Simulation summary

According to DFT-r2SCAN, Bi4CaO9 [P2/c] has a formation energy per atom of -1.41 eV/atom. According to DFT-r2SCAN, Fe9Ti2Y [R-3m] has a formation energy per atom of -0.11 eV/atom. At the r2SCANh level, FeCuBi2O6 [P21/c] shows a formation energy per atom of -1.19 eV/atom. According to DFT-r2SCAN, Zr5Bi [Cmmm] has a formation energy per atom of -0.16 eV/atom. According to DFT-HSE06, ordered CdTe0.25S0.75 [R3m] has a formation energy per atom of -0.69 eV/atom. When WSi2 (C11 tetragonal, I4/mmm) is measured, the formation enthalpy is -22 kcal/mol. At the DFT-PBEsol level, hexagonal tungsten disilicide [P6222] shows a formation energy per atom of -0.38 eV/atom. At the DFT-r2SCAN level, Al7YN8 [Cm] shows a formation energy per atom of -1.53 eV/atom. At the r2SCAN+rVV10 level, AuCu3-type Sn3Th [Pm-3m] shows a formation energy per atom of -0.47 eV/atom.